First-principles data

formula  theory  Sc-Si distance to the leaving ligand in the reactant [Å]  total Wiberg-Mayer bond order to the leaving ligand  relaxed force constant of the bond that breaks [N/m]  Bader charge on the leaving ligand in the reactant [e]  electronic dissociation energy to unrelaxed fragments [kJ/mol]
gas-phase reaction Sc(SiMe3)Cl2 → ScCl2 + SiMe3  PBE0-D3(BJ)  2.715  0.81  92  -0.42  216